Relaxed structures from a DFT study of the etch step (*O)SiF3 + HCl(g) → *OH + SiClF3(g) (HCl breaking the last Si-O back bond; once the site has reacted with 3 HF) on bare α-quartz SiO2(0001), closed by siloxane bridges

They can include metastable forms, forms that only their symmetry keeps from distorting, and reference structures, such as a clean host or a free molecule. Many lattices were held, and may come from another functional. Learned potentials proposed many of the starting structures, and made any amorphous part.

A slab (18 H, 77 O and 34 Si atoms), relaxed in r2SCAN+rVV10 with the first 56 atoms held:
129
Lattice="12.8783 0 0 -6.4392 11.153 0 0 0 25" pbc="T T F"
O 4.898 0.035 6
H 0.004 0.703 6.009
O 0.299 1.628 6
H 8.283 2.296 6.009
O 8.578 3.221 6
H 3.683 3.89 6.009
O 3.978 4.815 6
H -0.916 5.483 6.009
O -0.621 6.408 6
H 7.363 7.076 6.009
O 7.658 8.001 6
H 2.764 8.669 6.009
O 3.058 9.595 6
H -1.836 10.263 6.009
H 6.634 0.006 6.192
H 2.035 1.599 6.192
H 10.314 3.192 6.192
H 5.714 4.786 6.192
H 1.115 6.379 6.192
H -3.484 7.972 6.192
H 4.794 9.565 6.192
O 7.541 0.274 6.441
O 2.942 1.867 6.441
O -1.658 3.46 6.441
O 6.621 5.053 6.441
O 2.022 6.647 6.441
O -2.578 8.24 6.441
O 5.701 9.833 6.441
Si 4.106 0.968 7.098
Si -0.493 2.562 7.098
Si 7.786 4.155 7.098
Si 3.187 5.748 7.098
Si -1.413 7.341 7.098
Si 6.866 8.935 7.098
Si 2.267 10.528 7.098
O 9.677 0.513 7.697
O 5.077 2.107 7.697
O 0.478 3.7 7.697
O 8.757 5.293 7.697
O 4.157 6.887 7.697
O -0.442 8.48 7.697
O -5.042 10.073 7.697
O -0.869 1.538 8.291
O 7.41 3.131 8.291
O 2.81 4.724 8.291
O -1.789 6.317 8.291
O 6.49 7.911 8.291
O 1.891 9.504 8.291
O -2.709 11.097 8.291
Si 10.744 0.739 8.89
Si 6.144 2.333 8.89
Si 1.545 3.926 8.89
Si -3.054 5.519 8.89
Si 5.225 7.113 8.89
Si 0.625 8.706 8.89
Si -3.974 10.299 8.89
O 10.178 4.047 9.41
O 4.726 10.439 9.44
O 6.535 0.881 9.469
O 1.957 2.475 9.461
O 5.625 5.659 9.452
O 0.994 7.243 9.461
O -3.539 8.867 9.485
O 10.157 1.574 10.139
O 5.537 3.164 10.127
O 0.987 4.751 10.148
O -3.633 6.361 10.133
O 4.623 7.945 10.128
O 0.068 9.548 10.147
O -4.593 11.139 10.126
Si 1.869 1.48 10.72
Si 10.255 3.092 10.708
Si 5.544 4.663 10.709
Si 0.96 6.254 10.728
Si -3.607 7.853 10.731
Si 4.643 9.45 10.704
Si 0.046 11.049 10.741
H -0.484 2.97 11.378
O -1.298 3.477 11.515
O 7.727 0.297 11.699
O 0.544 1.679 11.663
O 3.106 1.785 11.709
O 4.235 4.77 11.667
O 6.803 5 11.664
O -0.326 6.285 11.713
O 2.223 6.645 11.663
O 7.968 7.973 11.688
O -2.346 8.151 11.704
O 3.34 9.596 11.658
O 5.907 9.765 11.658
O -1.262 11.117 11.704
O 9.058 3.306 11.775
Si 7.882 0.368 13.316
Si 0.45 1.485 13.313
Si 3.223 1.885 13.325
Si 4.2 4.614 13.29
Si 6.943 5.056 13.278
Si -0.316 6.116 13.333
Si 2.359 6.746 13.276
Si 7.922 7.787 13.306
Si -2.209 8.205 13.321
Si 3.328 9.446 13.284
Si 6.064 9.887 13.269
Si -1.297 10.964 13.331
Si 8.945 3.073 13.379
O -5.772 11.057 13.596
O 8.938 1.502 13.725
O 4.237 3.066 13.717
O 7.971 6.222 13.69
O 3.405 7.883 13.68
O -1.219 9.4 13.735
O 7.505 3.66 13.824
O 2.862 5.313 13.845
O 3.792 0.486 13.888
O 1.761 2.226 13.932
O -0.095 4.603 13.854
O 5.492 5.341 13.923
O -1.701 6.755 13.861
O 0.907 7.023 13.913
O 6.598 8.485 13.865
O 1.986 10.099 13.854
O 4.618 10.171 13.916
O 6.417 0.582 13.96
O -0.929 1.908 13.955
H -1.244 2.83 13.999
O -3.657 8.472 13.971
O 10.11 3.791 14.243
H 0.74 4.425 14.305
H 10.1 4.753 14.319

A slab (18 H, 77 O and 34 Si atoms), relaxed in r2SCAN+rVV10 with the first 56 atoms held:
129
Lattice="12.8783 0 0 -6.4392 11.153 0 0 0 25" pbc="T T F"
O 4.898 0.035 6
H 0.004 0.703 6.009
O 0.299 1.628 6
H 8.283 2.296 6.009
O 8.578 3.221 6
H 3.683 3.89 6.009
O 3.978 4.815 6
H -0.916 5.483 6.009
O -0.621 6.408 6
H 7.363 7.076 6.009
O 7.658 8.001 6
H 2.764 8.669 6.009
O 3.058 9.595 6
H -1.836 10.263 6.009
H 6.634 0.006 6.192
H 2.035 1.599 6.192
H 10.314 3.192 6.192
H 5.714 4.786 6.192
H 1.115 6.379 6.192
H -3.484 7.972 6.192
H 4.794 9.565 6.192
O 7.541 0.274 6.441
O 2.942 1.867 6.441
O -1.658 3.46 6.441
O 6.621 5.053 6.441
O 2.022 6.647 6.441
O -2.578 8.24 6.441
O 5.701 9.833 6.441
Si 4.106 0.968 7.098
Si -0.493 2.562 7.098
Si 7.786 4.155 7.098
Si 3.187 5.748 7.098
Si -1.413 7.341 7.098
Si 6.866 8.935 7.098
Si 2.267 10.528 7.098
O 9.677 0.513 7.697
O 5.077 2.107 7.697
O 0.478 3.7 7.697
O 8.757 5.293 7.697
O 4.157 6.887 7.697
O -0.442 8.48 7.697
O -5.042 10.073 7.697
O -0.869 1.538 8.291
O 7.41 3.131 8.291
O 2.81 4.724 8.291
O -1.789 6.317 8.291
O 6.49 7.911 8.291
O 1.891 9.504 8.291
O -2.709 11.097 8.291
Si 10.744 0.739 8.89
Si 6.144 2.333 8.89
Si 1.545 3.926 8.89
Si -3.054 5.519 8.89
Si 5.225 7.113 8.89
Si 0.625 8.706 8.89
Si -3.974 10.299 8.89
O 10.196 4.047 9.405
O 4.711 10.434 9.441
O 6.55 0.884 9.464
O 1.938 2.478 9.467
O 5.628 5.664 9.463
O 0.989 7.244 9.47
O -3.555 8.854 9.467
O 10.18 1.584 10.144
O 5.529 3.163 10.122
O 0.935 4.755 10.139
O -3.62 6.355 10.142
O 4.598 7.94 10.119
O -4.58 11.129 10.125
O 0.087 9.558 10.155
Si 1.841 1.47 10.721
Si 10.315 3.101 10.709
Si 5.545 4.658 10.714
Si 0.934 6.268 10.746
Si -3.617 7.855 10.727
Si 4.614 9.441 10.698
Si 0.058 11.063 10.744
H -0.461 3.849 10.99
O -1.223 3.514 11.481
O 0.506 1.583 11.629
O 7.732 0.335 11.71
O 3.074 1.812 11.704
O 4.245 4.769 11.679
O 6.821 4.968 11.658
O -0.362 6.282 11.713
O 2.199 6.62 11.682
O 7.948 7.948 11.677
O -2.368 8.2 11.697
O 3.31 9.589 11.653
O 5.878 9.737 11.658
O -1.256 11.148 11.696
O 9.162 3.272 11.828
Si 0.406 1.43 13.25
Si 7.871 0.396 13.329
Si 3.161 1.895 13.325
Si 4.194 4.609 13.304
Si 6.954 5.03 13.271
Si 2.314 6.713 13.304
Si 7.905 7.768 13.296
Si -2.239 8.256 13.317
Si 3.279 9.434 13.278
Si 6.035 9.838 13.265
Si -1.315 11.007 13.323
Si 8.989 3.075 13.423
Si -0.396 6.097 13.352
O -5.82 11.011 13.628
O 4.185 3.061 13.732
O 7.98 6.203 13.688
O 3.338 7.885 13.692
O -1.244 9.445 13.734
O 8.965 1.495 13.776
O -1.026 1.909 13.801
O 7.523 3.635 13.815
O 6.553 8.428 13.849
O 3.761 0.5 13.872
O 1.682 2.178 13.91
H -0.964 4.001 13.895
O -0.205 4.611 13.885
O 2.884 5.322 13.872
O 5.511 5.304 13.928
O -1.749 6.817 13.864
O 0.856 6.97 13.919
O 1.957 10.117 13.857
O 4.584 10.162 13.91
O 6.402 0.625 13.957
O -3.702 8.51 13.952
H 11.333 1.272 14.306
O 10.08 3.866 14.322
H 9.843 4.773 14.557
